First-principles data

- polar orthorhombic (Pca21) Hf0.5Zr0.5O2 with Ba on 3.12% of the cation sites and compensating vacancies on 1.56% of the O sites, clamped to the polar phase's (001) plane at -3% biaxial strain, in its own lowest orientation, one quasi-random Zr16Hf15BaO63 cell: HSE06 on r2SCAN+rVV10 geometries (remark: not checked against measurements) theoretical band gap (counting any defect levels) 5.47 eV
- SiH3Cl* → SiH2Cl* + H* elementary reaction on Si-terminated PtSi ((011) facet, axes b < a < c) with an Si precoverage of 15.8 per nm², lateral cell area: 1.58 nm²: optB88-vdW//rev-vdW-DF2 (remark: the same calculation in rev-vdW-DF2 missed its lab check on clean surfaces' barriers; the surface itself rearranges; the layer rearranges into a lower form than its reference; an adsorbed state may be short-lived; the search may have missed a lower arrangement of the layer) reverse activation barrier from the separately adsorbed products 2.04 eV
- HfS2 (P-3m1) with 1.04% Cl substitution for S (3.1×10²⁰ cm⁻³), bulk layered compound, periodic impurities in the neutral charge state, lattice vectors from r2SCAN+rVV10 before doping, SOC off: r2SCAN on r2SCAN+rVV10 geometries (remark: the same calculation in HSE06 missed its lab check) optical effective mass along c (undoped host with as many electrons in rigid bands) 2.72 m_e, optical effective mass perpendicular to c (undoped host with as many electrons in rigid bands) 0.485 m_e
- V_N–2H complex near the interface of SiO2 on the polar Al0.25Ga0.75N faces, in the Al0.25Ga0.75N layer, 1.3 Å from its metal-polar (0001) boundary with SiO2 (interface 1): DFT-HSE06 (remark: one site in one model; the passivant doesn't stay bonded at the defect; the defect moves or rebonds away from this site) net spin moment (charge state +1) 0.00 μB
- Si diffusion along the Σ11 (113)[1-10] symmetric tilt grain boundary in bcc Mo: RPBE (remark: the same calculation in r2SCAN missed its lab check) energy of the substitutional Si above the most stable state of Si there 0.00 eV, energy of the pair of substitutional Si and a vacancy on Mo sites above the most stable state of Si there 1.18 eV, energy of the Si interstitial or interstitialcy above the most stable state of Si there 0.75 eV
- elementary step *SiCl2CH3 → *SiClCH3 + *Cl on the Ni/Si-terminated (010) facet of NiSi in the cell setting with b < a < c: RPBE//rev-vdW-DF2 (remark: not checked against measurements) reaction energy (each species adsorbed separately) -0.56 eV
- rock-salt magnesium oxide, vacancy–aluminum defect pair (V_Mg–Al_Mg), charge +1, spin 1, about C2v symmetry, nucleus: O with 6 Mg at 2.08 to 2.16 Å, 2.93 Å from the atom with the most spin, mean of 4 alike: DD-PBE0 on HSE06 geometries isotropic ¹⁷O hyperfine coupling a -1.40 MHz, axial ¹⁷O hyperfine coupling b (A∥ = a + 2b) -2.23 MHz, quadrupole coupling eQVzz/h of ¹⁷O -0.65 MHz, net spin on the atom (in its Voronoi cell) 0.023 electrons
- pristine Ta(110), ordered monolayer of the alcohol C10H5F17O (R-OH → RO* + ½ H2, R = 1H,1H,2H,2H-perfluorodecyl), coverage 2.61 molecules nm⁻², 1 per surface cell: r2SCAN+rVV10 on rev-vdW-DF2 geometries (remark: this kind of calculation missed its lab check; such changes were mostly too negative) change in work function on coating -0.95 eV
- bare monoclinic HfO2(001), F atom (bonded to C; F-C 1.32 Å; one of 2 alike) of intact adsorbed hexafluoroacetylacetone (enol), coverage 0.95 per nm²: HSE06 ΔSCF on r2SCAN+rVV10 geometries (remark: not checked against measurements; the surface is metastable, as it has a lower form; at best metastable, as a reacted form is lower; a bond of the surface opens) core-level F 1s binding-energy shift (relative to F bonded to C in gaseous Hhfac, a mean over 3 such atoms) -0.26 eV
- single N adatom on clean InAs(110): rev-vdW-DF2 (remark: not checked against measurements; the adatom is metastable, as it's lower once it enters or rearranges the surface) adsorption energy from the free atom (negative if bound) -2.779 eV
- θ-Al2O3 in C2/m, Mg on Al's site next to Mg on Al's site, charge +1, spin 3/2, on the Al site with 4 O at a mean 1.77 Å and the Al site with 6 O at a mean 1.93 Å, about C1 symmetry, nucleus: O with 3 Al at 1.79 to 1.97 Å, 4.74 Å from the atom with the most spin: r2SCAN on HSE06 geometries (remark: in a test radical the isotropic part was over 25% off the all-electron value) isotropic ¹⁷O hyperfine coupling a -20.4 MHz, axial ¹⁷O hyperfine coupling b (A∥ = a + 2b) -15.9 MHz
- α-cristobalite SiO2(101) with 4.9 single silanols per nm², C atom (in C6H17HfN2O; bonded to 3 H and N; 3.9 Å above the adsorbate-free surface's top heavy atom) of the adsorbed product of the step O-Hf(NEtMe)3* + H2O → O-Hf(NEtMe)2(OH)* + HNEtMe (earlier: Hf(NEtMe)4 binds at O-H and loses NEtMe as HNEtMe), coverage 0.61 per nm²: PBEsol ΔSCF on r2SCAN+rVV10 geometries (remark: not checked against measurements; the product may have lower forms) core-level C 1s binding-energy shift (relative to C bonded to 3 H and N in gaseous Hf(NEtMe)4, a mean over 4 such atoms) -0.16 eV
- dmpd (2,4-dimethylpentadienyl) H-loss step Ru(dmpd)2* → Ru(CH3C(CH)CHC(CH2)CH3)(dmpd)* + H* on Ru(0001) precovered with 7.5 NH per nm², 1.59 nm² cell, dmpd: 2,4-dimethylpentadienyl: rev-vdW-DF2 (remark: the layer has a lower arrangement that the search missed) net Bader charge on the adsorbate in the transition state -0.44 e
- clean β-Ga2O3(010), ordered monolayer of the amine C12H27N (R-NH2 → RNH2*, R = dodecyl), coverage 1.46 molecules nm⁻², 1 per surface cell: rev-vdW-DF2 number of gauche bonds in the tails 0 per cell, mean number of bonds to the surface 1 per molecule, bond length from the molecule's N to the surface's Ga 2.01 Å
- (111) face of TiN with NH filling all positions of the missing next nitrogen layer, F atom (bonded to C; one of 6 alike) of intact adsorbed hexafluoroacetylacetone (enol), surface coverage 1.08 nm⁻²: RPBE ΔSCF on r2SCAN+rVV10 geometries (remark: its lab check passed, but had no case like this; an idealized termination; a bond of the surface opens) core-level F 1s binding energy (from the Fermi level, calibrated to one measured line) 688.01 eV
- Si0.5Ge0.5(100)(2×1) with two Cl per dimer (one on each atom), etch step (*Ge)(*Si)SiCl2 + HCl(g) → (*Ge)SiCl3 + *SiH (HCl breaking the Si-Si back bond; once the site has reacted with 1 HCl), 1.22 nm² slab model: transition-state theory on RPBE//r2SCAN+rVV10 (remark: r2SCAN+rVV10 missed its lab check on barriers; includes the strain of a crowded layer; one random arrangement of the alloy; other bonds change too) log10 of the rate of crossing the barrier in s⁻¹ (from the gas at 1 Torr, per free site, 25 °C) -33.5, log10 of the rate of crossing the barrier in s⁻¹ (from the gas at 1 Torr, per free site, 250 °C) -18.0, log10 of the rate of crossing the barrier in s⁻¹ (from the gas at 1 Torr, per free site, 600 °C) -9.7
- the aqueous cleavage of the Al-N bond of Al(OH)F(H2O)-NHAl(OH)2(H2O) (a cluster model of AlN) by HF, 3 further explicit waters, etchant at 1 mol/L, a path on which the metal first binds the new group: ωB97M-V/C-PCM//B3LYP-D4 (remark: this method missed its lab check; includes the metal's uptake of water; the metal may hold too few waters; forms with a further bridge, which can be much lower, were left out) Gibbs energy of the reactant complex relative to the separated reactants (25 °C) -42.5 kJ/mol, Gibbs energy of the first transition state relative to the separated reactants (Al-F forms, 25 °C) 0.5 kJ/mol, Gibbs energy of the intermediate relative to the separated reactants (with the bond whole and a new group other than water on the metal, 25 °C) -67.8 kJ/mol, Gibbs energy of the second transition state relative to the separated reactants (Al-N breaks, 25 °C) -7.8 kJ/mol, Gibbs energy of the product complex relative to the separated reactants (25 °C) -103.9 kJ/mol
- TaN (tantalum nitride) in #187, cleavage along the (10-11) plane, structure type: WC, bulk layer spacing at the cut: 1.59 Å, terminations of the two faces: Ta/N: DFT-r2SCAN density of broken bonds 26.6 per nm², longitudinal elastic stiffness along the plane's normal 702 GPa
- wurtzite gallium nitride in #186, manganese–calcium defect pair (Mn_Ga–Ca_Ga), charge 0, spin 3/2, about Cs symmetry, nucleus: Mn with 4 N at 1.77 to 1.93 Å, part of the defect and with the most spin: DD-PBE0 on HSE06 geometries (remark: transition-metal guests' couplings missed their lab check; the orbital term is left out, and may be large) isotropic ⁵⁵Mn hyperfine coupling a -86.6 MHz, axial ⁵⁵Mn hyperfine coupling b (A∥ = a + 2b) -42.2 MHz
- amorphous mixed oxide of indium, gallium and zinc in the atomic proportions 10:1:1, O atom (of a hydroxyl; neighbours Zn at 1.93 Å (which has 5 O), In at 2.08 Å (6 O); H at 0.996 Å; 1.0 Å from the defect) at interstitial H (charge +1; as a hydroxyl; nearest metals In at 2.6 Å, In at 2.6 Å, Zn at 2.7 Å, In at 2.8 Å and In at 3.3 Å): HSE06 ΔSCF on r2SCAN geometries (remark: a learned potential made the glass; without the cell's charged background, about 0.2 eV higher per unit of positive charge) core-level O 1s binding-energy shift (relative to its element's mean in the defect-free film) 0.87 eV
- bare bixbyite In2O3(111), ligand transfer O* + POCl3 → O-POCl2* + Cl*, which hands Cl to a top In atom (originally bonded to 5 O), 1.78 nm² cell: transition-state theory on rev-vdW-DF2//r2SCAN+rVV10 (remark: not checked against measurements; the ligand ends on another atom) log10 of the rate of crossing the barrier in s⁻¹ (from the gas at 1 Torr, per free site, 350 °C) 4.2, log10 of the rate constant of crossing the barrier in s⁻¹ (from the start of the path, 150 °C) 8.2, log10 of the rate constant of crossing the barrier in s⁻¹ (from the start of the path, 250 °C) 9.0, log10 of the rate constant of crossing the barrier in s⁻¹ (from the start of the path, 350 °C) 9.5
- amorphous Ga-Zn oxide (Ga:Zn = 2:1), O atom (bonded to 3 Ga; 3.63 Å from the defect) at interstitial H (charge -1; as a hydroxyl; nearest metals Ga at 2.4 Å, Zn at 2.5 Å, Zn at 2.7 Å, Ga at 3.2 Å and Ga at 3.2 Å): HSE06 on r2SCAN geometries (remark: such values missed their lab check; a learned potential made the glass; metals trap two of the electrons) quadrupole coupling C_Q of ¹⁷O 6.23 MHz
- N2H4 adsorbed on the Ir(111) surface with 1.9 preadsorbed Cp ligands per nm², lateral cell area: 1.61 nm²: rev-vdW-DF2 (remark: the layer has a lower arrangement that the search missed) shortest bond from adsorbate N to surface Ir 2.14 Å, N-H bond length within the adsorbate 1.03 Å, N-N bond length within the adsorbate 1.45 Å
- amorphous mixed oxide of indium, gallium and zinc in the atomic proportions 3:2:1, O atom (bonded to 1 In and 2 Ga; 3.73 Å from the defect) at an O vacancy holding one H (charge -1; as H on metal; the missing O was bonded to 1 In, 1 Ga and 1 Zn; nearest metals In at 1.9 Å, Ga at 2.0 Å, Zn at 2.4 Å, In at 2.5 Å and Ga at 3.0 Å): DFT-r2SCAN (remark: not checked against measurements; a learned potential made the glass; it may ionize in a larger cell; metals trap two of the electrons, and in HSE06 such forms are almost never as stable as charge +1; includes a lasting rearrangement of the glass; without the cell's charged background, about 0.2 eV higher per unit of positive charge; with the core hole its sign may differ) initial-state O 1s binding-energy shift (relative to its element's mean in the defect-free film) -0.04 eV, initial-state O 1s binding-energy shift (relative to the same atom without the defect) 0.14 eV